First-principles data

crystal  system  method  average Born effective charge of Ta [e]  average Born effective charge of Hf [e]  average Born effective charge of Zr [e]  average Born effective charge of O [e]  average Born effective charge of N [e]
P21/c monoclinic Hf0.5Zr0.5O2 with cation-site Ta (12.5%) and anion-site N (6.25%)  fully relaxed Hf14Zr14Ta4O60N4 supercell, one special quasi-random structure  r²SCAN+rVV10  6.10  5.24  5.28  -2.65  -3.22